Simulation summary

Crystal	Symmetry	System	Method	Remark	E$_{vac}$ − E$_{F}$ [eV]
Pt$_{5}$Co	-	(110) slab, around 8 Å thick, {100} surface in the parent cubic setting	HSE06 hybrid DFT	-	5.40
In$_{2}$PdPtBa	P4/nmm, no. 129	(100) surface, 7.1 Å thick film	WC	doubtful: the cells may differ in a second way, such as a distortion that only some of them made, so their differences needn't come from the stated change	3.23
YAu2Ga2	I4/mmm	(100) surface, 6.0 Å film	HSE06 hybrid DFT	-	3.97
Pt2Pd5	C2/m	(001) surface, 12.2 Å film	HSE12s	-	4.95
AuTa$_{8}$	I4/mmm, no. 139	(001) surface, 6.8 Å thick film	HSE06 hybrid DFT	-	4.07
Ni$_{3}$La$_{3}$Ge$_{2}$	-	(001) slab, ca. 8 Å thick, in the ordered crystal's own setting, outermost La sites occupied by Y	r2SCAN meta-GGA	-	4.11
Sn$_{3}$NiPd$_{2}$La$_{3}$	P$\bar{6}$2m, no. 189	(10$\bar{1}$0) surface, 13.1 Å thick film	HSE06 hybrid DFT	-	2.67
Al$_{2}$AgAu$_{2}$Mg	P$\bar{3}$m1, no. 164	(10$\bar{1}$0) surface, 11.6 Å thick film	N12	-	4.43
Hf3ZrN3	R3m	(11-20) surface, 8.0 Å film	HSE12s	-	3.44
Pt$_{5}$Ta	Cmmm, no. 65	(010) surface, 5.9 Å thick film	r2SCAN+SOC	-	4.92
Pt$_{5}$Rh	Cmmm, no. 65	(100) surface, 5.8 Å thick film	HSE12	-	5.68
NiPS	Pca2$_{1}$, no. 29	(110) surface, 7.7 Å thick film	DFT-LDA	-	5.20
CuPdHf	P4/mmm, no. 123	(110) surface, 7.1 Å thick film	DFT (PBEsol)	-	4.33
InPt$_{2}$Sc	P4/mmm, no. 123	(110) surface, 12.1 Å thick film	SCAN+rVV10	-	4.43
ZrTiGe	I4/mmm	(001) surface, 22.3 Å film	HSE06 hybrid DFT	-	3.26
Sr2AlO4	I4/mmm	(001) surface, 18.7 Å film	HISS	-	5.13
TiNiAl2	P3m1	(11-20) surface, 5.6 Å film	BEEF-vdW	-	3.93
Ti3MoN2	C2/m	(100) surface, 12.7 Å film	r2SCAN meta-GGA	-	3.32
AgPd$_{8}$Fe$_{2}$	C2/m, no. 12	(100) surface, 13.2 Å thick film	DFT (PBEsol)	-	4.61
TaNi2Al3	P4/mmm	(110) surface, 8.1 Å film	HSE06 hybrid DFT	-	4.61
NiPdFe$_{2}$	I4/mmm, no. 139	(100) surface, 5.4 Å thick film	HSE06 hybrid DFT	doubtful: the cells may be in different spin or electronic states, so their differences needn't come from the stated change	4.26
Cd$_{2}$Th	P6/mmm, no. 191	(10$\bar{1}$1) surface, 15.9 Å thick film	DFT (PBEsol)	-	3.75
V7Rh	I4/mmm	(100) surface, 10.4 Å film	DFT (PBEsol)	-	4.74
Mn$_{2}$La$_{3}$N$_{5}$	Immm, no. 71	(010) surface, 5.6 Å thick film	DFT (PBEsol)	not the ground state	3.18